First-principles data

| compound | space group | system | theory | remark | result |
|---|---|---|---|---|---|
| a single Au adatom on Rh(111) | - | unreacted with the surface | r²SCAN+rVV10 | this method missed its lab check; the slab's magnetism may be an artefact | energy gain on adsorption of an isolated atom, E(slab) + E(free atom) − E(adatom/slab) 3.47 eV |
| a-SiO2 (4.1 OH/nm²) | - | band of the bend of OH bonded to Si (one mode per cell) at the reacting site after the step O-H* + SiMe3Cl → O-SiMe2Cl* + CH4, 1.5 nm² cell | rev-vdW-DF2 | such values missed their lab check in r2SCAN+rVV10; one small patch, and a learned potential made the glass; the product may have lower forms | harm. freq. 992 1/cm |
| SiBr2I* → SiBrI* + Br* on the Si-terminated tetragonal MoSi2(112) surface | - | - | harmonic transition-state theory on rev-vdW-DF2 | this method missed its lab check on barriers; the saddle has no imaginary mode on a rigid slab | decadic logarithm of the forward rate coefficient in s⁻¹ at 200 °C 12.1; decadic logarithm of the forward rate coefficient in s⁻¹ at 300 °C 12.2; decadic logarithm of the forward rate coefficient in s⁻¹ at 400 °C 12.2; log10 k_b (s⁻¹ per site, unit coverages) at 300 °C 8.0 |
| isolated H adatom on clean Ta-terminated θ-TaN(0001) | - | - | r²SCAN+rVV10 | this method missed its lab check on barriers; the program warned about an electronic state; the slab's magnetism may be an artefact | minimum activation energy for surface diffusion by hopping 0.338 eV |
| H3O⁺-mediated acid hydrolysis of Si(OH)2F-F at the silicon–fluorine bond in aqueous media | - | 3 further explicit waters, etchant at 1 mol/L, associative path | LC-ωPBE-D3(BJ)/SMD//B3LYP-D4 | this method missed its lab check; probably too high, as the hydronium must stay beside the bond | Gibbs free energy of activation ΔG‡ at 25 °C for the greatest climb from the reactants or any previously reached minimum 91.5 kJ/mol; log10 of the per-bond transition state theory rate in s⁻¹ at 25 °C in 1 M etchant -3.2 |
| non-crystalline In–Ga–Zn oxide with [In]:[Ga]:[Zn] = 2:1:1 | - | O atom (bonded to 3 In; 2.76 Å from the defect) at interstitial H (charge -1; as a hydroxyl; nearest metals In at 2.6 Å, Zn at 2.6 Å, In at 2.6 Å, In at 2.6 Å and Zn at 2.7 Å) | HSE06 on r²SCAN geometries | such values missed their lab check; a learned potential made the glass; it may ionize in a larger cell; metals trap two of the electrons, and in HSE06 such forms are almost never as stable as charge +1 | ¹⁷O NMR quadrupolar coupling parameter C_Q 6.36 MHz |
| amorphous In-Ga-Zn oxide (In:Ga:Zn = 1:2:1) | - | Zn atom (bonded to 5 O; 3.00 Å from the defect) at interstitial H (charge -1; as H on metal; nearest metals Zn at 1.7 Å, In at 2.0 Å, In at 2.6 Å, Zn at 3.0 Å and Ga at 3.1 Å) | LAK on r²SCAN geometries | such values missed their lab check; a learned potential made the glass; usually not the lowest form at this charge | ⁶⁷Zn quadrupole coupling C_Q (eQV_zz/h) -18.2 MHz |
| Si vacancy on Ni-terminated δ-Ni2Si(100) | - | ideal cut, lowest-energy termination | r²SCAN | not checked against measurements; its lowest form is Ni vacancy plus Ni on Si's site; a lower path may exist; uses lower magnetic states in which it wasn't relaxed | Vineyard attempt frequency along [010] 13 THz; unstable-mode frequency at the saddle point, [010] hop (magnitude) 2.7 THz |
| gas-phase reaction Hf(MeCp)Et3 → Hf(MeCp)HEt2 + C2H4 | - | - | CCSD(T)//PBE0-D3(BJ) | not checked against measurements | ΔH_rxn at 298 K 113.4 kJ/mol |
| reaction Cu(acac)2* → Cu(acac)* + acac* on Al-terminated θ-CuAl2(001) precovered with 1.6 acac per nm² | - | 1.83 nm² cell, acac: acetylacetonate | RPBE//rev-vdW-DF2 | the barrier may be far too high, as the path may not begin at the reactant's lowest pose; the saddle has no imaginary mode on a rigid slab; the surface itself rearranges | transition-state level on the energy profile, with the gas-phase reactant as zero 0.13 eV |
| Ca-V co-doped wurtzite AlN with 8.33% Ca and 4.17% V on the cation sites | - | stress-free, one quasi-random Al42Ca4V2N48 cell | GGA-PBEsol | the same calculation in HSE06 missed its lab check | computed bandgap energy (counting any defect levels) 1.17 eV |
| the gas-phase dissociative electron attachment e⁻ + Mg(SH)2 → Mg(SH) + SH⁻ | - | - | PBE0-D3(BJ)//ωB97X-D3(BJ) | not checked against measurements | reaction threshold energy from thermochemistry at 0 K 1.25 eV |
| amorphous Si2N2O with 1.7 NH2, 3.4 OH and 3.4 NH per nm² | - | etch step (*NH)(*O)SiF2 + HF(g) + HF(g) → (*O)SiF3···*NH2 + HF(g) (HF adding across the Si-N back bond, with a second HF as the proton's relay; once the site has reacted with 1 HF), at the Si that starts bonded to F at 1.58, F at 1.60, O at 1.62 and N at 1.68 Å, 1.18 nm² cell | r²SCAN+rVV10 | one patch of a glass that a learned potential made; one site of one small amorphous model; the surface is metastable, as it has a lower form | Si-F distance at the transition state (a bond that the reaction forms) 2.64 Å; F-H distance at the transition state (a bond that the reaction forms) 1.36 Å; N-H distance at the transition state (a bond that the reaction forms) 1.05 Å; F-H distance at the transition state (a bond that the reaction breaks, shorter of two) 1.00 Å; F-H distance at the transition state (a bond that the reaction breaks, longer of two) 1.80 Å |
| O-vacancy defect in a-In-Ga-Zn-O of metal composition In:Ga:Zn = 5:1:3 (atomic) | - | mean over samples | HSE06 + transition-state theory with r²SCAN prefactors | a learned potential made the glass; not checked against measurements | lg(D / cm² s⁻¹) at 100 °C, Fermi level at E_C, with trapping at charge 0 -20.2; lg(D / cm² s⁻¹) at 200 °C, Fermi level at E_C, with trapping at charge 0 -16.2; lg(D / cm² s⁻¹) at 300 °C, Fermi level at E_C, with trapping at charge 0 -13.6; lg(D / cm² s⁻¹) at 400 °C, Fermi level at E_C, with trapping at charge 0 -11.8 |
| cubic RuAl (ruthenium aluminide) | Pm-3m | ruthenium-site rhenium (Re_Ru) | r²SCAN + defect scattering theory | not checked against measurements; spin-orbit coupling would change it; it's magnetic in only some functionals | Δρ_0/c in the dilute limit 2.21 μΩ cm per at.% |
| CH2CHC* on Si-terminated Mo3Si(110) | - | - | RPBE//rev-vdW-DF2 | the same calculation in rev-vdW-DF2 missed its lab check | energy of formation from CH4(g) and H2(g) 3.95 eV |
| dissociation of adsorbed CH3C(CH)NC(CH3)(O)O into adsorbed CH3C(CH)NC(CH3)O and O on Cu(111) | - | - | optB88-vdW//rev-vdW-DF2 | the same calculation in rev-vdW-DF2 missed its lab check | barrier height from the adsorbed reactant to the transition state 0.17 eV |
| neutral Sn atom interacting with a neutral Pt atom in vacuum | - | lowest electronic state found, classical scattering by the repulsive part of the potential, by centre-of-mass energy | scalar-relativistic ωB97M-V | not checked against measurements | transport cross-section σ_tr at E = 100 eV 5.68 Å²; transport cross-section σ_tr at E = 300 eV 3.76 Å²; transport cross-section σ_tr at E = 1000 eV 2.17 Å²; transport cross-section σ_tr at E = 3000 eV 1.22 Å² |
| OH-terminated amorphous HfO2 (6.7 OH nm⁻²) | - | O atom (bonded to C and Si, and to Hf of the surface) of intact adsorbed SiMe3(OMe), coverage 0.84 per nm² | HSE06 ΔSCF on r²SCAN+rVV10 geometries | not checked against measurements; one small patch, and a learned potential made the glass | core-level O 1s binding-energy shift (relative to O bonded to C and Si in gaseous SiMe3(OMe)) -0.21 eV |
| bare, unpassivated NiSi(010) (space group No. 62, Pnma setting, b shortest) | - | Al atom (in CH3Al; bonded to C, and to Ni and 2 Si of the surface) of reacted AlHMe2 (split into CH4Al (on Ni and Si) and CH3 (on Si)), coverage 0.89 per nm² | r²SCAN on r²SCAN+rVV10 geometries | the thin slab distorts; the surface is metastable, as it has a lower form; other products may be lower | atoms-in-molecules (AIM) charge on Al in the ground state 2.04 e; Bader charge of Al with the core hole (hole charge included) 1.04 e; adsorbate's uptake of Bader electrons in response to core ionisation (overstates the charge transfer) 1.86 |
| slab of hexagonal wurtzite AlN(0001) in contact on both sides with the (0001) surface of short-circuited rhenium electrodes | - | 8 cation planes thick, hcp Re strained to fit the film, abrupt single-domain model, at the interface that the polarization points toward | r²SCAN+rVV10 | not checked against measurements | surface density of contacts between the film's Al and the electrode's Re 24.0 per nm²; shortest contact distance between film Al and electrode Re atoms 2.73 Å; ⟨d⟩ of Al(film)–Re(electrode) contacts 2.91 Å |
| cubic CoSi2 (cobalt disilicide) | Fm-3m | cobalt-site platinum (Pt_Co) | LAK + defect scattering theory | not checked against measurements | Δρ_0/c in the dilute limit 2.86 μΩ cm per at.% |
| gaseous IrMe2 | - | name: dimethyliridium | B2GP-PLYP-D3(BJ)//ωB97X-D3(BJ) | not checked against measurements; a ground state's spin is unsure | EA (adiabatic) 1.13 eV; vertical detachment energy of the anion 1.09 eV |
| amorphous InGaZnO4 of low density (5.53 g/cm³) | - | H atom (neighbours Zn at 1.75 Å (which has 2 O), Zn at 1.77 Å (3 O); nearest O at 2.61 and 2.91 Å) at an O vacancy holding two H (charge +1; as two H on metals; the missing O was bonded to 1 Ga and 2 Zn; nearest metals Zn at 1.8 Å, Ga at 2.2 Å, Zn at 2.5 Å, Zn at 3.3 Å and Ga at 3.7 Å) | r²SCAN | a learned potential made the glass; the structure isn't a minimum in HSE06; this form is never the stable one in HSE06 | ¹H isotropic hyperfine coupling constant 434 MHz; principal hyperfine parameter A_ii of ¹H (smallest in magnitude) 433 MHz; ¹H hyperfine coupling tensor principal component (intermediate in magnitude) 434 MHz; ¹H hyperfine coupling tensor principal component (largest in magnitude) 436 MHz |